r²SCAN predicts that the 197Au nuclear gamma resonance (NGR) spectrum of AuIrS<sub>2</sub> (space group P6<sub>3</sub>/mmc, hexagonal) has a quadrupole splitting (Au) of -5.26 mm/s, a field gradient Vzz (Au) of -49.6 ×10²¹ V/m² and a field gradient's asymmetry (Au) of 0.00.